DFT results

compound & case & theory & remark & result \\
\hline
(101)-oriented alpha-cristobalite SiO2 with 4.9 Q3 Si-OH surface sites per nm² & band of the rock of CH2 bonded to C and N (mixed with the rock of CH3 bonded to C; the highest in wavenumber of 3 such; 2 modes per cell) at the reacting site after the step O-H* + Hf(NEt2)4 → O-Hf(NEt2)3* + HNEt2, 1.6 nm² supercell & PBEsol & such values missed their lab check in r2SCAN+rVV10; the product may have lower forms & mean harmonic wavenumber weighted by IR intensity 1163 cm-1 \\
fluorinated monoclinic HfO2(001), with 7.6 bridging F per nm², after adsorbing 3.8 HF per nm² & removal of one surface atom as HfF4(g), 1.05 nm² cell & HSE06//r2SCAN+rVV10 & not checked against measurements; an upper bound; the starting surface has a lower form & lowest removal energy found among the sites, with any ligands supplied by the surface 4.41 eV \\